DFT results

PBEsol run on YZn2Ga2 (P4/nmm, tetragonal) finished: bulk modulus K = 88 GPa
PBEsol run on MgPt2Zn2Ga2 (R-3m, rhombohedral) finished: bulk modulus K = 126 GPa
MACE-MPA-0 (machine-learned potential) run on YNiAl2 (Cmcm, orthorhombic) finished: bulk modulus K = 82 GPa
HSE06 run on Al2SiSe (I-42d, tetragonal) finished: bulk modulus K = 66 GPa
PBEsol run on Sc4InSnC2 (P-6m2, hexagonal) finished: bulk modulus K = 95 GPa
MACE-MPA-0+D3(BJ) (machine-learned potential) run on ordered WSe1.25Te0.75 (Cm, monoclinic) finished: bulk modulus K = 65 GPa
SevenNet-l3i5 (machine-learned potential) run on CrIr5 (P-62m, hexagonal) finished: bulk modulus K = 328 GPa
PBEsol run on Mg3Cd4ZnO8 (Pmm2) finished: bulk modulus K = 151 GPa
PBEsol run on Pt4Ni3Ga (I4/mmm, tetragonal) finished: bulk modulus K = 242 GPa
PBEsol run on Pd4Mg3Al (Im-3m, cubic) finished: bulk modulus K = 122 GPa
PBEsol run on Zn3Ga2Sn3N8 (P-4, tetragonal) finished: bulk modulus K = 156 GPa
PBEsol run on SrCa4Mg (P4/mmm) finished: bulk modulus K = 18 GPa
vdW-DF run on ordered Mg2Si0.25Ge0.75 (Pm-3m, cubic) finished: bulk modulus K = 51 GPa
PBEsol run on KNaBeGeCl6 (R3, rhombohedral) finished: bulk modulus K = 13 GPa
rVV10 run on Ga3SeS2 (Cm, monoclinic) finished: bulk modulus K = 34 GPa
PET-OMat-S (machine-learned potential) run on Ba5Zn4Cd2 (Amm2, orthorhombic) finished: bulk modulus K = 18 GPa
PBEsol run on strontium metavanadate (C2/c, monoclinic) finished: bulk modulus K = 30 GPa
PBEsol run on Zn2SnSiAs4 (I-42m) finished: bulk modulus K = 68 GPa
PET-OMat-S (machine-learned potential) run on Ru12AlGa2 (I4/m, tetragonal) finished: bulk modulus K = 246 GPa
MACE-MPA-0 (machine-learned potential) run on CdHg2Se2Te (Cmc2_1, orthorhombic) finished: bulk modulus K = 37 GPa
PBEsol run on ordered SrCaSi0.75Ge0.25 (I4mm, tetragonal) finished: bulk modulus K = 34 GPa
PBEsol run on TaNbC (P3m1) finished: bulk modulus K = 253 GPa
PET-OMAD-S (machine-learned potential) run on Ti2IrSi2 (C2/m) finished: bulk modulus K = 168 GPa
PBEsol run on Y3Ag8 (C2/m, monoclinic) finished: bulk modulus K = 89 GPa